disilicon dinitride oxide in Cmc21, substitutional Cr impurity at the Si site, charge -2, spin 2, about C1 symmetry, nucleus: Cr with 1 O at 1.90 Å and 3 N at 1.97 to 2.10 Å, part of the defect and with the most spin by DD-PBE0 on HSE06 geometries (remark: transition-metal guests' couplings missed their lab check; the orbital term is left out, and may be large) => ⁵³Cr isotropic hyperfine parameter a 25.8 MHz, anisotropic hyperfine constant b of ⁵³Cr (A∥ = a + 2b) -4.98 MHz
3C-SiC in F-43m, Cr on Si's site, 3C polytype, charge 0, spin 1, about Td symmetry, nucleus: Cr with 4 C at 1.95 Å, part of the defect and with the most spin by r2SCAN on HSE06 geometries (remark: transition-metal guests' couplings missed their lab check; the orbital term is left out, and may be large; in a test radical the isotropic part was over 25% off the all-electron value) => ⁵³Cr isotropic hyperfine parameter a 7.75 MHz, anisotropic hyperfine constant b of ⁵³Cr (A∥ = a + 2b) 0.00 MHz